{"compound": "TiWGeSi3", "space_group": "P4mm", "method": "DFT (r2SCAN)", "phonon-limited basal-plane resistivity at 300 K [μΩ-cm]": 15.47, "c-axis electron-phonon resistivity at 300 K [μΩ-cm]": 22.97, "e-ph coupling constant": 0.349, "electron mean free path at 300 K [nm]": 9.973}
{"compound": "Au4ZrS4", "space_group": "I-42m", "method": "DFT (LDA)", "formation enthalpy [eV atom⁻¹]": -0.4}
{"compound": "B11 TiAg", "space_group": "P4/nmm", "system": "+2.4% shear strain between [100] and [001]", "method": "DFT (r2SCAN)", "mean density of states in a window of roughly ±0.2 eV centred on EF [states/eV per atom]": 0.407, "⟨vF⟩ [10⁵ m/s]": 4.381, "total energy per atom referenced to zero strain [meV/atom]": 1.928, "shear stress σs [GPa]": 1.493}
{"compound": "AgSF6", "space_group": "Fm-3m", "method": "DFT (r2SCAN)", "remark": "without LO-TO splitting", "ω_max(Γ) [cm^-1]": 550}
{"compound": "KNaCdTe2", "space_group": "I-4m2", "system": "using the KNaHgTe2 cell parameters", "method": "HSE12", "calculated minimum direct energy gap [eV]": 2.003}
{"compound": "Ta2CuAs4", "space_group": "P-4m2", "method": "MACE-MPA-0 (machine-learned potential)", "shear modulus (VRH average) [GPa]": 38.87, "aggregate Young's modulus Y (VRH) [GPa]": 106.7, "C11 [GPa]": 197.0, "C12 [GPa]": 142.3, "C13 [GPa]": 112.0, "C33 [GPa]": 154.7}
{"compound": "MgSn5", "space_group": "P-62m", "method": "DFT-PBEsol", "V/N [Å3/atom]": 25}
{"compound": "Ti3Ni3GeSi2", "space_group": "P-62m", "method": "DFT-PBEsol", "calculated energy band gap [eV]": 0.0}
{"compound": "Fe3MgSn2", "space_group": "P6/mmm", "method": "PBEsol+SOC", "mean density of states in a window of roughly ±0.2 eV centred on EF [states/eV per atom]": 0.700, "maximum atom-resolved spin moment [Bohr magnetons]": 1.866, "maximum absolute local orbital moment [Bohr magnetons]": 0.074}
{"compound": "ZnN6", "space_group": "P21/c", "system": "under biaxial strain of +1% in the (100) plane", "method": "r2SCAN+rVV10", "total energy per atom referenced to zero strain [meV/atom]": 0.350, "average in-plane normal stress (+ tensile, − compressive) [GPa]": 0.393}
{"compound": "BeTe", "space_group": "F-43m", "system": "-0.5% uniaxial strain along [001]", "method": "GFN1-xTB (tight binding)", "total energy per atom referenced to zero strain [meV/atom]": 0.172, "uniaxial stress (+ tensile, − compressive) [GPa]": -0.523}
{"compound": "CaTaNO2", "space_group": "I4/mcm", "method": "BLYP", "conduction-band effective mass [mₑ]": 0.36}